Computed values

Task: estimate the hybrid DFT (HSE06) result for a Sn dopant on a Zn site (Sn_Zn) in zinc(II) selenide.
Answer: Sn–Se nearest-neighbour bond length for charge +1 2.66 angstrom, Sn displacement from the ideal lattice site, charge state +1 0.05 angstrom, Sn–Se nearest-neighbour bond length for charge 0 2.71 angstrom and Sn displacement from the ideal lattice site, charge state 0 0.72 angstrom